Q: What does r2SCAN give for In on Ga's site next to interstitial H in wurtzite GaN in P63mc (in its lowest form at each charge) (remark: not checked against measurements)?
A: The relaxation volume (charge -1, Fermi level at the valence band top) is 11.2 Å³, the relaxation volume (charge -1, Fermi level at the conduction band bottom) is 5.5 Å³, the slope of the formation energy with tensile biaxial strain in the (001) plane (charge -1, Fermi level at the valence band top) is -152 meV/%, the slope of the formation energy with tensile strain under uniaxial stress along [100] (charge -1, Fermi level at the valence band top, minimum over orientations) is -54 meV/% and the slope of the formation energy with tensile strain under uniaxial stress along [100] (charge -1, Fermi level at the valence band top, maximum over orientations) is -45 meV/%.

Task: estimate the r2SCAN result for interstitial Be in Si2N2O in Cmc21 (in the lowest form on its migration path) (remark: a rival form or path lies close; not checked against measurements).
Answer: relaxation volume (charge +2, Fermi level at the valence band top) -4.1 Å³ and relaxation volume (charge +2, Fermi level at the conduction band bottom) 17.2 Å³

Task: estimate the r2SCAN result for a lanthanum atom occupying a zirconium lattice site paired with a tungsten atom occupying a hafnium lattice site (La_Zr–W_Hf) in ordered Hf₀.₅Zr₀.₅O₂ in Pc, #7 (ordered alloy, lowest-energy configuration for each charge state) (remark: not checked against measurements).
Answer: relaxation volume (charge 0) 9.6 Å³

Q: What does r2SCAN give for interstitial sulfur diffusion in Al in Fm3̄m, #225 (highest-lying saddle configuration for diffusion in 3D, sulfur neighboured by 6 Al, host aluminum dislodged from lattice sites) (remark: rough, from a coarse k-mesh)?
A: The relaxation volume is 25.5 Å³.

Task: estimate the r2SCAN result for C on Ge's site next to Sn on Ge's site in diamond-cubic Ge in Fd-3m (in its lowest form at each charge).
Answer: relaxation volume (charge 0) -16.1 Å³, slope of the formation energy with tensile biaxial strain in the (001) plane (charge 0) 94 meV/%, slope of the formation energy with tensile strain under uniaxial stress along [110] (charge 0, minimum over orientations) 42 meV/% and slope of the formation energy with tensile strain under uniaxial stress along [110] (charge 0, maximum over orientations) 50 meV/%

Q: What does HSE06 give for a fluorine atom occupying an oxygen lattice site paired with a nitrogen atom occupying an oxygen lattice site (F_O–N_O) in hafnon (HfSiO₄) (lowest-energy configuration for each charge state) (remark: not checked against measurements)?
A: The relaxation volume (charge 0) is 3.1 Å³, the slope of the formation energy with tensile biaxial strain in the (001) plane (charge 0) is -48 meV/%, the slope of the formation energy with tensile strain under uniaxial stress along [100] (charge 0, minimum over orientations) is -51 meV/% and the slope of the formation energy with tensile strain under uniaxial stress along [100] (charge 0, maximum over orientations) is 5 meV/%.

Task: estimate the r2SCAN result for a vacancy of Si next to interstitial F in 4H-SiC in P63mc (in its lowest form at each charge) (remark: the spin is unsure; not checked against measurements).
Answer: relaxation volume (charge 0) 7.2 Å³, slope of the formation energy with tensile biaxial strain in the (001) plane (charge 0) -153 meV/% and slope of the formation energy with tensile strain under uniaxial stress along [100] (charge 0) -61 meV/%

Task: estimate the DD-r2SCAN result for an iron atom occupying an indium lattice site (Fe_In) in InP (lowest-energy configuration for each charge state).
Answer: relaxation volume (charge -1, Fermi level at the valence band top) -11.6 Å³, relaxation volume (charge -1, Fermi level at the conduction band bottom) -25.6 Å³, slope of the formation energy with tensile biaxial strain in the (001) plane (charge -1, Fermi level at the valence band top) 47 meV/% and slope of the formation energy with tensile strain under uniaxial stress along [110] (charge -1, Fermi level at the valence band top) 23 meV/%

Q: What does HSE06 give for a lithium atom occupying an aluminum lattice site paired with a lithium atom occupying an aluminum lattice site (Li_Al–Li_Al) in AlN (lowest-energy configuration for each charge state) (remark: the pair may not be bound; not checked against measurements)?
A: The relaxation volume (charge -3, Fermi level at the valence band top) is 8.2 Å³, the relaxation volume (charge -3, Fermi level at the conduction band bottom) is -12.8 Å³, the slope of the formation energy with tensile biaxial strain in the (001) plane (charge -3, Fermi level at the valence band top) is -543 meV/%, the slope of the formation energy with tensile strain under uniaxial stress along [100] (charge -3, Fermi level at the valence band top, minimum over orientations) is -196 meV/% and the slope of the formation energy with tensile strain under uniaxial stress along [100] (charge -3, Fermi level at the valence band top, maximum over orientations) is -192 meV/%.

Task: estimate the PBEsol result for a substitutional gallium impurity paired with a single vacancy (Ga_Ni–V_Ni) in Ni (at the global minimum of its migration energy profile) (remark: the same calculation in RPBE missed its lab check).
Answer: relaxation volume -1.5 Å³

Q: What does r2SCAN give for a nitrogen interstitial defect paired with a vacancy on the lutetium sublattice (Nᵢ–V_Lu) in Al₃Lu in Pm3̄m, #221?
A: The relaxation volume (216-site supercell) is -6.3 Å³, the distance from the defect atom to the nearest Al atom is 1.97 Å, the distance from the N defect atom to the center of the vacant site is 1.95 Å and the Bader charge of the N defect atom is -2.70 e.

Q: What does HSE06 give for a carbon atom occupying an oxygen lattice site paired with an yttrium atom occupying a zirconium lattice site (C_O–Y_Zr) in monoclinic ZrO₂ (lowest-energy configuration for each charge state) (remark: not checked against measurements)?
A: The relaxation volume (charge +2, Fermi level at the valence band top) is 4.4 Å³ and the relaxation volume (charge +2, Fermi level at the conduction band bottom) is 3.3 Å³.